When a surface Si atom (bonded to 4 Ni and Si, and to C of the adsorbate; 0.1 Å above the adsorbate-free surface's top heavy atom) beside intact adsorbed Pt(MeCp)Me3 on clean NiSi(010) surface (indexed in Pnma with b as the shortest axis) (coverage 0.89 per nm²) is calculated with r2SCAN on r2SCAN+rVV10 geometries (remark: the thin slab distorts; the surface is metastable, as it has a lower form; partly dissociated, with a bond stretched by over 18%; at best metastable, as a reacted form is lower), the Bader charge on Si in the ground state is 0.83 e and the Bader charge of Si with the core hole (hole charge included) is -0.07 e.
We ran r2SCAN on substitutional S on the N site (S_N) in β-Si3N4 (charge +1, on the N site with 3 Si at 1.73 Å, atom: Si with 3 N at 1.69 to 1.70 Å and 1 S at 2.10 Å, 2.1 Å from the defect) and found that its ground-state Bader charge of Si is 3.03 e and its Bader charge difference Δq of Si (defective minus pristine crystal) is -0.05 e.